Within HSE06, YCuOTe in P4/nmm is found to have a theoretical E_g (direct) of 2.71 eV, a theoretical E_g^SOC of 1.91 eV, a volumetric mass density of 6.58 g/cm3 and an E_compound − E_competing phases of 15 meV atom⁻¹.
Within r2SCAN, ZnThN2 in Pnma is found to have a net spin moment of 0.00 Bohr magnetons per atom.
Within the study of doping limits (r2SCAN+rVV10, against HSE06's band edges), orthorhombic SrSnO2 in Pmmn, no. 59 is found to have an upper limit of the Fermi level under n-type doping, measured down from the CBM of -0.47 eV, a p-type doping limit relative to the valence band maximum of 1.10 eV and a doping limit (lesser of n-type and p-type) of -0.47 eV.
La2ZnO4 in P42/ncm was studied in r2SCAN+U, where its net spin moment equals 0.00 Bohr magnetons per atom.